{"formula": "bare GaN(10-10)", "case": "surface N atom (bonded to 3 Ga, and to C of the adsorbate; 0.1 Å above the adsorbate-free surface's top heavy atom) beside reacted hexafluoroacetylacetone (enol) (split into C5HF6O2 (on Ga and N) and H (on N)), coverage 1.01 per nm²", "xc": "HSE06 ΔSCF on r2SCAN+rVV10 geometries", "remark": "its lab check passed, but had no case like this; other products may be lower", "core-level N 1s binding energy (from the vacuum level of the adsorbate-free surface, calibrated to one measured line) [eV]": 402.80, "core-level N 1s binding-energy shift (relative to the substrate's own line) [eV]": 1.01}
{"formula": "fluorinated α-Al2O3(0001) with 10.2 F/nm²", "case": "reaction Al(OH)2* + F* + H2O(g) → Al(OH)3* + HF(g) at a top Al atom (originally bonded to 3 F and 3 O), 1.37 nm² supercell with the surface rebuilt", "xc": "r2SCAN+rVV10", "remark": "not checked against measurements; a state may be metastable; the surface has many rebuilt forms, and lower ones may exist", "reaction energy of the ligand's uptake [eV]": -0.02}
{"formula": "single Ru adatom on Si(100)-(2×1), with one OH and one H on each dimer, and every OH on the same side of the row", "case": "surface reaction allowed", "xc": "HSE06+D3(BJ)//r2SCAN+rVV10", "remark": "the same calculation in r2SCAN+rVV10 missed its lab check; may include a change of the surface itself; an atom lies within the surface; it reacts with the surface, and a lower structure may well be missing", "binding energy against the free atom (positive if bound) [eV]": 5.04}
{"formula": "reaction Cu(hfac)(vtms)(g) + 2 Al(C2H5)3(g) → CuAl(s) + Al(C2H5)2(hfac)(g) + vtms(g) + 2 C2H4(g) + 2 C2H6(g)", "case": "hfac: hexafluoroacetylacetonate, vtms: vinyltrimethylsilane, SiC5H12", "xc": "CCSD(T) with measured sublimation enthalpies and rev-vdW-DF2's formation energy of the solid", "reaction enthalpy at 298 K [eV]": -1.97}
{"formula": "tungsten thermal ALD on the W(110) surface by alternating WOCl4 and NH3 pulses", "case": "doses: 10 Pa for 2 s then 100 Pa for 10 s, with 5 s purges", "xc": "a mean-field microkinetic model on r2SCAN+rVV10//rev-vdW-DF2 (worse than guessing on published processes)", "remark": "this model missed its lab check; saturation is unsure, as dense layers rebuild the surface; no growth of W, with solid WCl3 favoured; that may be false, as this functional puts deposition too far uphill", "net W growth per cycle (200 °C) [atoms/nm²]": 0.00}
{"formula": "columbium", "sg": "Im-3m", "case": "aluminum replacing niobium at the pure edge (1/2)⟨111⟩ dislocation, Burgers vector b = 1/2⟨111⟩, ξ = ⟨112⟩, glide on (110), linear defect density of 1 per 8.0 Å", "xc": "RPBE on PBEsol geometries", "remark": "the same calculation in r2SCAN missed its lab check in other metals", "binding energy to the dislocation (positive if they attract) [eV]": 0.30}
{"formula": "Sb adatom on free-standing monolayer GaSe", "xc": "HSE06 hybrid DFT", "remark": "the same atoms are lower as another defect; a charge is only barely stable; such values missed their lab check", "transition level above valence band (0/-1) [eV]": 2.75, "transition level below conduction band (0/-1) [eV]": 0.10, "transition level relative to the vacuum level (0/-1) [eV]": -3.56}
{"formula": "polar orthorhombic (Pca21) ZrO2 with V on 3.12% of the cation sites and N on 1.56% of the anion sites", "case": "stress-free, one quasi-random Zr31VO63N cell, single domain, axis 1 the long one and 3 along the polarization as counted from fluorite", "xc": "r2SCAN meta-GGA", "remark": "not checked against measurements", "elastic constant C44 [GPa]": 83, "elastic constant C55 [GPa]": 74, "elastic constant C66 [GPa]": 113}